Relaxed structures from a DFT study of Mn on Si's site at the 90° Shockley partial in Si (Fd-3m)

They can include metastable forms and reference structures, such as a clean host or a free molecule. Learned potentials proposed many of the starting structures, and made any amorphous part.

The defect in the dipole's cell (MnSi575, charge -1, net moment 4 μB), relaxed in r2SCAN:
576
Lattice="18.8602 -18.9094 0.0129 21.0645 18.9094 -0.0214 0 0 15.3992" pbc="T T T"
Si 19.635 -16.15 0.011
Si 21.823 -15.347 0.015
Si 15.062 -13.006 0.008
Si 21.737 -12.99 0.012
Si 17.284 -12.208 0.013
Si 23.922 -12.159 0.012
Si 10.546 -9.872 0.012
Si 17.26 -9.842 0.011
Si 23.902 -9.816 0.01
Si 19.486 -9.055 0.011
Si 19.522 -6.694 0.013
Si 26.136 -6.692 0.006
Si 8.259 -5.884 0.006
Si 15.071 -5.899 0.005
Si 21.75 -5.902 0.012
Si 28.348 -5.924 0.029
Si 28.4 -3.578 0.042
Si 15.171 -3.532 0.005
Si 21.86 -3.544 0.014
Si 3.677 -2.755 0.014
Si 17.447 -2.76 0.007
Si 24.095 -2.754 0.007
Si 17.744 -0.41 0.015
Si 1.076 0.396 0.019
Si 19.984 0.394 -0.001
Si 20.262 2.745 0.009
Si 26.994 2.713 -0.002
Si 33.996 2.687 -0.001
Si 7.338 2.792 0
Si 13.743 2.893 0.018
Si 29.312 3.42 0.039
Si 22.512 3.541 0.01
Si 36.207 3.537 -0.004
Si 15.954 3.601 0.009
Si 29.352 5.82 0.016
Si 16.016 5.935 0.01
Si 22.618 5.9 0.006
Si 31.601 6.633 -0.007
Si 18.226 6.707 0.004
Si 24.863 6.677 0.008
Si 24.892 9.045 0.002
Si 11.642 9.065 -0.01
Si 18.248 9.053 0.003
Si 13.851 9.818 0.025
Si 20.455 9.848 -0.003
Si 27.128 9.827 0.009
Si 20.42 12.204 -0.009
Si 27.103 12.204 -0.003
Si 16.019 12.936 -0.014
Si 22.629 12.995 -0.009
Si 22.533 15.354 -0.014
Si 30.615 -2.852 0.144
Si 3.343 -0.397 0.074
Si 7.627 0.428 0.069
Si 13.827 12.148 0.053
Si 13.348 0.61 0.264
Si 31.141 -0.623 0.754
Si 11.134 0.616 1.255
Si 33.354 -0.612 1.685
Si 11.721 -3.425 1.805
Si 10.576 2.867 1.76
Si 16.316 -16.15 1.93
Si 18.517 -15.348 1.937
Si 18.419 -12.99 1.934
Si 25.023 -12.958 1.923
Si 13.891 -12.261 1.933
Si 20.627 -12.199 1.935
Si 13.891 -9.867 1.926
Si 20.598 -9.842 1.933
Si 27.188 -9.818 1.909
Si 16.131 -9.065 1.938
Si 29.406 -9.095 1.929
Si 9.43 -9.043 1.938
Si 22.806 -9.041 1.936
Si 29.403 -6.776 1.937
Si 16.168 -6.689 1.941
Si 22.837 -6.691 1.936
Si 9.435 -6.637 1.927
Si 18.415 -5.91 1.94
Si 25.053 -5.908 1.931
Si 11.688 -5.825 1.867
Si 25.142 -3.556 1.937
Si 4.832 -3.532 1.942
Si 18.522 -3.546 1.945
Si 33.755 -2.907 1.928
Si 20.773 -2.754 1.937
Si 14.06 -2.703 1.909
Si 21.024 -0.399 1.936
Si 27.582 -0.425 1.931
Si 23.281 0.396 1.905
Si 37.692 0.397 1.886
Si 16.968 2.75 1.938
Si 23.609 2.744 1.934
Si 4.072 2.762 1.93
Si 32.722 3.374 1.921
Si 19.194 3.542 1.937
Si 25.898 3.507 1.941
Si 6.224 3.609 1.904
Si 12.711 3.729 1.923
Si 32.715 5.792 1.914
Si 19.298 5.898 1.93
Si 25.98 5.879 1.933
Si 12.734 6.036 1.931
Si 14.951 6.731 1.936
Si 21.522 6.696 1.929
Si 8.341 6.769 1.863
Si 28.265 9.03 1.934
Si 14.956 9.058 1.944
Si 21.555 9.056 1.925
Si 17.154 9.843 1.928
Si 23.78 9.847 1.924
Si 17.118 12.186 1.922
Si 23.754 12.212 1.919
Si 19.309 12.988 1.917
Si 25.977 13.012 1.92
Si 19.209 15.339 1.905
Si 21.394 16.143 1.908
Si 21.069 18.502 1.909
Si 31.599 -6.019 2.017
Si 27.358 -2.785 1.966
Si 7.056 -2.705 1.953
Si 14.53 -0.374 2.01
Si 4.475 0.415 1.995
Si 16.749 0.396 1.963
Si 30.369 2.641 2.024
Si 28.246 6.63 1.955
Si 31.58 -3.696 2.075
Si 6.788 -0.338 2.104
Si 29.778 0.34 2.355
Si 11.234 -0.342 3.464
Si 34.288 0.338 3.67
Si 9.466 3.683 3.696
Si 26.09 -9.068 3.842
Si 12.776 -9.033 3.844
Si 12.793 -6.633 3.823
Si 10.66 -2.648 3.753
Si 24.288 -0.403 3.849
Si 36.585 -0.417 3.776
Si 1.093 0.403 3.833
Si 26.507 0.369 3.827
Si 33.987 2.701 3.818
Si 13.685 2.781 3.83
Si 36.208 3.531 3.827
Si 9.449 6.008 3.765
Si 31.605 6.632 3.848
Si 18.24 9.033 3.848
Si 24.907 9.067 3.848
Si 27.146 9.869 3.847
Si 20.414 12.193 3.843
Si 27.144 12.259 3.841
Si 22.62 12.986 3.842
Si 22.519 15.343 3.833
Si 18.113 16.143 3.832
Si 19.643 -16.146 3.862
Si 21.828 -15.342 3.867
Si 15.063 -13.012 3.852
Si 21.732 -12.992 3.861
Si 17.286 -12.214 3.858
Si 23.924 -12.193 3.858
Si 10.547 -9.872 3.859
Si 23.891 -9.85 3.857
Si 17.263 -9.849 3.857
Si 19.488 -9.061 3.859
Si 19.524 -6.701 3.86
Si 26.095 -6.74 3.856
Si 28.311 -6.038 3.859
Si 15.056 -5.872 3.864
Si 21.749 -5.905 3.861
Si 8.322 -5.802 3.86
Si 28.33 -3.731 3.871
Si 34.825 -3.619 3.874
Si 15.13 -3.495 3.872
Si 21.852 -3.549 3.86
Si 8.31 -3.387 3.852
Si 3.654 -2.765 3.858
Si 24.078 -2.759 3.86
Si 17.424 -2.746 3.872
Si 3.327 -0.405 3.862
Si 17.714 -0.395 3.932
Si 13.432 0.424 3.904
Si 19.979 0.396 3.891
Si 20.267 2.748 3.863
Si 26.98 2.701 3.891
Si 7.291 2.893 3.856
Si 15.904 3.545 3.859
Si 22.516 3.544 3.858
Si 29.351 5.825 3.91
Si 15.996 5.895 3.858
Si 22.625 5.908 3.853
Si 18.21 6.683 3.854
Si 24.87 6.693 3.852
Si 11.642 6.771 3.853
Si 11.639 9.091 3.86
Si 13.86 9.808 3.875
Si 20.447 9.836 3.85
Si 13.846 12.13 3.903
Si 16.025 12.948 3.859
Si 30.467 -2.875 4.011
Si 29.319 3.426 3.972
Si 7.699 0.603 4.122
Si 29.894 -0.628 4.538
Si 9.904 0.607 5.123
Si 27.694 -0.614 5.569
Si 10.442 2.851 5.628
Si 11.711 -3.434 5.739
Si 33.436 -0.43 5.686
Si 37.706 0.396 5.698
Si 8.355 6.749 5.716
Si 21.106 18.51 5.737
Si 16.299 -16.155 5.779
Si 18.505 -15.357 5.787
Si 18.412 -12.998 5.787
Si 25.021 -12.944 5.797
Si 13.939 -12.207 5.778
Si 20.62 -12.207 5.787
Si 20.589 -9.851 5.787
Si 13.916 -9.831 5.767
Si 27.195 -9.827 5.763
Si 22.797 -9.059 5.783
Si 29.401 -9.065 5.796
Si 9.429 -9.045 5.784
Si 16.151 -9.048 5.781
Si 16.184 -6.681 5.779
Si 22.821 -6.712 5.787
Si 29.4 -6.743 5.805
Si 9.434 -6.644 5.782
Si 31.608 -6.009 5.833
Si 18.429 -5.906 5.785
Si 25.032 -5.942 5.783
Si 11.682 -5.831 5.762
Si 25.094 -3.606 5.79
Si 4.815 -3.549 5.777
Si 18.538 -3.548 5.786
Si 27.304 -2.9 5.782
Si 20.788 -2.752 5.789
Si 33.708 -2.797 5.771
Si 7.025 -2.708 5.768
Si 14.02 -2.696 5.821
Si 21.061 -0.401 5.802
Si 4.309 0.407 5.818
Si 23.297 0.404 5.793
Si 16.954 2.746 5.79
Si 4.074 2.773 5.781
Si 23.599 2.754 5.789
Si 19.189 3.536 5.786
Si 25.872 3.53 5.794
Si 32.858 3.505 5.775
Si 6.232 3.63 5.8
Si 12.656 3.582 5.756
Si 12.701 5.928 5.765
Si 19.295 5.896 5.781
Si 25.97 5.898 5.783
Si 32.783 5.88 5.768
Si 14.918 6.682 5.781
Si 21.522 6.689 5.78
Si 28.222 6.683 5.797
Si 14.943 9.018 5.79
Si 21.554 9.049 5.775
Si 28.253 9.063 5.777
Si 17.148 9.809 5.774
Si 23.779 9.838 5.775
Si 17.127 12.15 5.767
Si 23.748 12.202 5.767
Si 19.309 12.985 5.766
Si 25.97 12.996 5.767
Si 19.222 15.343 5.757
Si 21.407 16.147 5.76
Si 31.583 -3.686 5.879
Si 6.52 -0.373 5.881
Si 16.589 0.404 5.857
Si 30.634 2.68 5.872
Si 14.265 -0.335 5.952
Si 31.257 0.369 6.124
Si 9.81 -0.373 7.309
Si 10.408 -2.681 7.596
Si 26.774 0.332 7.585
Si 34.518 0.366 7.59
Si 9.462 3.676 7.588
Si 9.439 5.999 7.643
Si 19.635 -16.15 7.715
Si 21.823 -15.348 7.717
Si 15.07 -12.997 7.709
Si 21.736 -12.99 7.713
Si 17.291 -12.202 7.713
Si 23.921 -12.16 7.713
Si 10.55 -9.862 7.71
Si 17.264 -9.836 7.712
Si 23.901 -9.818 7.711
Si 12.786 -9.051 7.694
Si 19.49 -9.051 7.713
Si 26.108 -9.035 7.689
Si 12.817 -6.666 7.673
Si 19.526 -6.69 7.715
Si 26.134 -6.696 7.707
Si 8.259 -5.883 7.707
Si 15.073 -5.896 7.706
Si 21.754 -5.899 7.715
Si 28.347 -5.931 7.728
Si 28.396 -3.587 7.738
Si 34.819 -3.638 7.667
Si 8.184 -3.509 7.696
Si 15.173 -3.53 7.707
Si 21.865 -3.539 7.718
Si 3.678 -2.756 7.717
Si 17.449 -2.757 7.712
Si 24.101 -2.748 7.716
Si 17.747 -0.408 7.723
Si 24.457 -0.404 7.657
Si 36.726 -0.411 7.65
Si 1.074 0.396 7.73
Si 19.99 0.394 7.714
Si 20.264 2.745 7.714
Si 27.029 2.696 7.675
Si 34.015 2.703 7.704
Si 7.336 2.791 7.701
Si 13.742 2.893 7.719
Si 22.514 3.54 7.717
Si 29.333 3.465 7.717
Si 36.222 3.546 7.696
Si 15.952 3.601 7.711
Si 29.355 5.849 7.698
Si 16.015 5.936 7.711
Si 22.619 5.9 7.709
Si 31.608 6.648 7.69
Si 11.643 6.743 7.686
Si 18.226 6.708 7.706
Si 24.863 6.677 7.713
Si 24.892 9.045 7.704
Si 11.641 9.066 7.696
Si 18.248 9.053 7.705
Si 13.857 9.803 7.712
Si 20.455 9.849 7.699
Si 27.127 9.832 7.71
Si 13.84 12.128 7.733
Si 20.421 12.205 7.695
Si 27.101 12.207 7.698
Si 16.026 12.935 7.679
Si 22.629 12.997 7.694
Si 22.534 15.356 7.69
Si 18.111 16.133 7.676
Si 30.614 -2.865 7.838
Si 3.341 -0.397 7.78
Si 7.625 0.428 7.769
Si 13.346 0.611 7.966
Si 31.149 -0.609 8.279
Si 11.132 0.616 8.956
Si 33.327 -0.621 9.333
Si 11.721 -3.425 9.505
Si 10.576 2.867 9.461
Si 16.313 -16.15 9.638
Si 18.515 -15.347 9.641
Si 18.419 -12.99 9.637
Si 25.023 -12.957 9.624
Si 13.896 -12.251 9.632
Si 20.627 -12.197 9.636
Si 13.896 -9.86 9.626
Si 20.601 -9.84 9.635
Si 27.187 -9.816 9.611
Si 16.135 -9.06 9.638
Si 29.402 -9.084 9.633
Si 9.431 -9.042 9.639
Si 22.809 -9.037 9.637
Si 29.401 -6.763 9.647
Si 16.172 -6.684 9.642
Si 22.847 -6.686 9.638
Si 9.435 -6.638 9.627
Si 18.42 -5.906 9.641
Si 25.063 -5.898 9.633
Si 11.688 -5.824 9.568
Si 4.832 -3.533 9.646
Si 18.53 -3.542 9.647
Si 25.172 -3.545 9.639
Si 33.756 -2.908 9.604
Si 20.784 -2.751 9.642
Si 14.059 -2.702 9.61
Si 21.071 -0.399 9.633
Si 27.687 -0.412 9.606
Si 23.352 0.385 9.6
Si 37.685 0.397 9.617
Si 23.631 2.737 9.629
Si 4.072 2.762 9.632
Si 16.968 2.752 9.64
Si 32.725 3.395 9.611
Si 19.194 3.544 9.639
Si 25.925 3.485 9.63
Si 6.223 3.609 9.605
Si 12.71 3.729 9.623
Si 32.723 5.805 9.611
Si 19.298 5.899 9.632
Si 25.992 5.863 9.626
Si 12.733 6.037 9.633
Si 14.949 6.736 9.636
Si 21.522 6.696 9.631
Si 8.34 6.77 9.564
Si 28.266 9.028 9.632
Si 14.954 9.062 9.644
Si 21.555 9.056 9.627
Si 17.152 9.845 9.628
Si 23.78 9.847 9.626
Si 17.115 12.188 9.623
Si 23.754 12.212 9.621
Si 19.306 12.989 9.619
Si 25.978 13.01 9.624
Si 19.206 15.34 9.609
Si 21.391 16.144 9.612
Si 21.064 18.502 9.626
Si 31.612 -6.052 9.687
Si 31.604 -3.747 9.743
Si 27.392 -2.765 9.669
Si 7.056 -2.705 9.654
Si 14.529 -0.374 9.712
Si 4.474 0.415 9.699
Si 16.748 0.398 9.666
Si 30.386 2.672 9.67
Si 28.253 6.629 9.652
Si 6.788 -0.339 9.805
Si 29.902 0.37 9.931
Si 11.233 -0.342 11.163
Si 34.185 0.313 11.379
Si 9.466 3.685 11.396
Si 26.097 -9.051 11.542
Si 12.776 -9.033 11.544
Si 12.794 -6.633 11.523
Si 10.659 -2.649 11.453
Si 36.521 -0.421 11.484
Si 1.093 0.404 11.542
Si 33.958 2.688 11.517
Si 13.684 2.782 11.529
Si 36.187 3.521 11.528
Si 9.449 6.009 11.465
Si 31.605 6.631 11.546
Si 24.877 6.683 11.546
Si 18.237 9.036 11.549
Si 24.91 9.059 11.545
Si 20.411 12.194 11.544
Si 27.146 12.251 11.543
Si 22.618 12.986 11.543
Si 22.515 15.342 11.536
Si 18.098 16.145 11.531
Si 19.642 -16.146 11.565
Si 21.828 -15.34 11.568
Si 15.054 -13.02 11.553
Si 21.734 -12.988 11.561
Si 17.28 -12.219 11.559
Si 23.927 -12.187 11.558
Si 10.548 -9.874 11.559
Si 17.262 -9.852 11.558
Si 23.898 -9.841 11.558
Si 19.488 -9.061 11.559
Si 19.529 -6.7 11.56
Si 26.116 -6.719 11.557
Si 28.323 -5.975 11.567
Si 15.056 -5.871 11.564
Si 21.755 -5.902 11.561
Si 8.322 -5.804 11.561
Si 28.415 -3.652 11.578
Si 34.809 -3.614 11.569
Si 15.131 -3.494 11.571
Si 21.871 -3.547 11.561
Si 8.31 -3.389 11.552
Si 3.651 -2.766 11.561
Si 24.103 -2.756 11.562
Si 30.586 -2.83 11.629
Si 17.426 -2.745 11.57
Si 3.327 -0.405 11.567
Si 17.726 -0.396 11.626
Si 24.372 -0.409 11.551
Si 26.63 0.344 11.56
Si 13.43 0.424 11.603
Si 19.997 0.394 11.58
Si 20.275 2.746 11.559
Si 27.009 2.688 11.586
Si 7.292 2.894 11.556
Si 29.335 3.405 11.65
Si 22.527 3.538 11.551
Si 15.902 3.55 11.56
Si 29.359 5.809 11.602
Si 15.993 5.902 11.56
Si 22.63 5.902 11.55
Si 18.208 6.686 11.554
Si 11.641 6.775 11.553
Si 11.637 9.095 11.561
Si 13.857 9.815 11.577
Si 20.444 9.838 11.55
Si 27.151 9.859 11.55
Si 13.838 12.136 11.606
Si 16.016 12.953 11.557
Si 7.702 0.604 11.821
Mn 29.807 -0.581 12.176
Si 9.905 0.608 12.824
Si 10.443 2.851 13.328
Si 11.711 -3.436 13.438
Si 33.272 -0.471 13.392
Si 37.674 0.389 13.392
Si 8.355 6.752 13.415
Si 21.087 18.509 13.436
Si 16.286 -16.16 13.477
Si 18.496 -15.359 13.486
Si 18.409 -12.999 13.486
Si 25.022 -12.942 13.496
Si 13.925 -12.22 13.478
Si 20.619 -12.206 13.487
Si 13.91 -9.841 13.467
Si 20.592 -9.849 13.486
Si 27.195 -9.825 13.461
Si 9.429 -9.05 13.485
Si 16.146 -9.054 13.48
Si 22.801 -9.051 13.482
Si 29.398 -9.057 13.494
Si 16.182 -6.685 13.478
Si 22.833 -6.703 13.487
Si 29.398 -6.735 13.502
Si 9.434 -6.648 13.482
Si 31.603 -6.001 13.545
Si 18.428 -5.908 13.482
Si 25.045 -5.922 13.482
Si 11.681 -5.834 13.461
Si 4.816 -3.551 13.476
Si 25.142 -3.583 13.489
Si 18.54 -3.549 13.482
Si 20.791 -2.752 13.483
Si 27.352 -2.819 13.49
Si 33.691 -2.811 13.477
Si 7.026 -2.709 13.468
Si 14.02 -2.697 13.519
Si 27.736 -0.508 13.463
Si 21.075 -0.402 13.491
Si 4.315 0.409 13.516
Si 16.591 0.404 13.549
Si 23.316 0.399 13.474
Si 16.956 2.746 13.486
Si 23.606 2.75 13.484
Si 4.076 2.773 13.479
Si 19.191 3.536 13.48
Si 25.879 3.525 13.481
Si 32.826 3.478 13.478
Si 6.233 3.632 13.499
Si 12.657 3.583 13.455
Si 12.702 5.928 13.463
Si 19.296 5.896 13.478
Si 25.973 5.89 13.48
Si 32.767 5.86 13.467
Si 14.916 6.691 13.485
Si 21.524 6.687 13.475
Si 28.231 6.658 13.498
Si 14.937 9.03 13.497
Si 21.555 9.048 13.472
Si 28.258 9.044 13.481
Si 17.144 9.814 13.475
Si 23.781 9.834 13.471
Si 17.118 12.156 13.467
Si 23.749 12.199 13.465
Si 19.302 12.987 13.466
Si 25.971 12.994 13.466
Si 19.209 15.344 13.457
Si 21.397 16.146 13.461
Si 31.563 -3.683 13.555
Si 6.524 -0.374 13.58
Si 14.267 -0.336 13.648
Si 30.596 2.63 13.576
Si 31.061 0.308 13.99
Si 9.812 -0.373 15.009
Si 10.409 -2.682 15.295
Si 36.68 -0.416 15.338
Si 34.448 0.344 15.259
Si 26.665 0.366 15.347
Si 9.463 3.677 15.287
Si 9.44 5.999 15.341
Si 12.782 -9.057 15.394
Si 26.109 -9.033 15.388
Si 12.814 -6.671 15.373
Si 34.803 -3.639 15.376
Si 8.185 -3.51 15.395
Si 24.39 -0.404 15.388
Si 11.645 6.742 15.383
Si 18.097 16.132 15.379
